First-principles data

Ru5Pt3 [Amm2] by r2SCAN -> λep 0.644, electron mean free path (EMFP) at 300 K 3.010 nm
NiCu3 [No. 47] by PBEsol -> λep 0.091, electron mean free path (EMFP) at 300 K 31.58 nm
WMoRu5Ir [No. 38] by r2SCAN -> λep 0.463, electron mean free path (EMFP) at 300 K 6.360 nm
Ta2NbB4 [No. 71], with the lattice vectors of Ta2VB4 by PBEsol -> λep 0.295, electron mean free path (EMFP) at 300 K 15.19 nm
Sc2ZnIn [No. 225] by r2SCAN -> λep 0.204, electron mean free path (EMFP) at 300 K 6.326 nm
Mo7Ir [No. 200] by r2SCAN -> λep 0.761, electron mean free path (EMFP) at 300 K 3.259 nm
ScZr3 [No. 25], with the lattice vectors of YZr3 by PBEsol -> λep 0.395, electron mean free path (EMFP) at 300 K 4.370 nm
Ga2AlN2P [No. 156], +2% (11-20) biaxial strain by PBEsol -> λep 0.256, electron mean free path (EMFP) at 300 K 17.41 nm
TaPdIn [Cmcm] by r2SCAN -> λep 0.305, electron mean free path (EMFP) at 300 K 7.057 nm
B2 PdAl [Pm-3m] by PBEsol -> λep 0.443, electron mean free path (EMFP) at 300 K 13.82 nm
Ti2InB2 [No. 65] by PBEsol -> λep 0.281, electron mean free path (EMFP) at 300 K 9.080 nm
PtPd3 [No. 25] by PBEsol -> λep 0.578, electron mean free path (EMFP) at 300 K 3.176 nm
LaCd2 [No. 227] by r2SCAN -> λep 0.516, electron mean free path (EMFP) at 300 K 4.752 nm
TiCuZnAl [No. 216], with the lattice vectors of TiPdZnAl by r2SCAN -> λep 0.325, electron mean free path (EMFP) at 300 K 6.203 nm
LaPd2Al [Pmmn], on the lattice of SrPd2Al by r2SCAN -> λep 0.441, electron mean free path (EMFP) at 300 K 5.486 nm
platinum digermanide [No. 58] by PBEsol -> λep 0.406, electron mean free path (EMFP) at 300 K 7.618 nm
CaMg [No. 221], with the lattice vectors of CaZn by r2SCAN -> λep 0.261, electron mean free path (EMFP) at 300 K 11.60 nm
Pt2Au [No. 71] by r2SCAN -> λep 0.472, electron mean free path (EMFP) at 300 K 8.030 nm
TiAgGa [No. 38] by r2SCAN -> λep 0.406, electron mean free path (EMFP) at 300 K 4.489 nm
WMoGe2Si2 [No. 8] by r2SCAN -> λep 0.097, electron mean free path (EMFP) at 300 K 32.71 nm
TiNb2WN4 [No. 25] by r2SCAN -> λep 0.178, electron mean free path (EMFP) at 300 K 12.55 nm
TaTiSi2 [No. 31], with the lattice vectors of ZrTiSi2 by PBEsol -> λep 0.452, electron mean free path (EMFP) at 300 K 4.688 nm
fluorite-type cobalt disilicide [No. 225], +2% (110) biaxial strain by r2SCAN -> λep 0.430, electron mean free path (EMFP) at 300 K 9.813 nm
PdCuZn2 [No. 59] by PBEsol -> λep 0.290, electron mean free path (EMFP) at 300 K 15.64 nm